DFT results

r²SCAN on r²SCAN+rVV10 geometries run on bare a-InGaZnO₄, intact adsorbed ZnCl2, coverage 0.86 × 10¹⁴ cm⁻² (remark: one small patch, and a learned potential made the glass) finished: ΔVL on adsorption with respect to the adsorbate-free substrate = -0.04 eV
r²SCAN+rVV10 run on one H2O molecule on free-standing pristine monolayer InSe, at the transition state for permeation (remark: bonds of the sheet break open) finished: 7th highest harmonic frequency from the guest-only partial Hessian = 403 cm-1, 8th highest harmonic frequency from the guest-only partial Hessian = 210 cm-1
r2SCAN run on RhAl (Pm-3m), free-standing 3.01 nm thick (111) film, 35 atomic layers, both faces Al-terminated finished: optimized spacing between layers 1 and 2, counted from the top surface = 0.864 Å, optimized spacing between layers 2 and 3, counted from the top surface = 0.630 Å, optimized spacing between layers 3 and 4, counted from the top surface = 1.076 Å
rev-vdW-DF2 run on single In-for-Si substitution in the terminating Ni/Si plane of NiSi(111), crystal axes b, a, c in order of increasing length (remark: this method missed its lab check on pure metals) finished: In-on-Si defect formation energy E_f (chemical potentials: gas-phase InH₃ − 3/2 H₂ for In, elemental solid for Si) = -2.06 eV, segregation energy relative to the equivalent site 4.9 Å below the surface (negative if this site is favored) = -1.25 eV
r²SCAN with half a core hole run on non-crystalline In-Ga oxide of metal composition In:Ga = 3:1, O atom (neighbours Ga at 1.89 Å (which has 5 O), In at 2.11 Å (6 O), In at 2.15 Å (6 O)), pristine, quenched model 1, 1 eV broadening, energies calibrated against the measured ZnO peak (remark: not checked against measurements; a learned potential made the glass) finished: σ_peak (O K-edge absorption, 1st of 3 peaks) = 1.07 Mb, O K-edge XAS peak cross-section (peak 2 of 3) = 0.87 Mb, O K-edge XAS peak height (absolute cross section, 3rd of 3 peaks) = 0.75 Mb
r²SCAN+rVV10 run on one Mo atom adsorbed on a freestanding 1H-MoS₂ monolayer bearing one upper-surface V_S, at 4% biaxial tension (remark: this method missed its lab check) finished: maximum binding energy over all sites, relative to the free atom (positive = bound) = 4.25 eV, relative energy of the deepest site (zero: Mo atom in its bulk) = 1.74 eV, most favourable site energy, adatom on the perfect sheet taken as zero = -2.57 eV
ωB97M-V//ωB97X-D3(BJ) run on the gas-phase dissociation TaHCl3⁻ → TaHCl2 + Cl⁻ (remark: not checked against measurements) finished: fragmentation energy at 0 K = 2.73 eV
HSE06 (relaxed in HSE06) run on interstitial O in amorphous In-Ga-Zn oxide (In:Ga:Zn = 10:1:1), at a site where it rests at charge 0 as a peroxide ion, with O bonded to Zn at 2.00 Å, In at 2.14 Å, and O bonded to In at 2.17 Å, In at 2.41 Å (remark: a learned potential made the glass; not checked against measurements, and a related check on crystals missed; the RPA puts such levels lower in energy; one site in one model) finished: (0/2−) level's depth below the conduction band minimum = 0.63 eV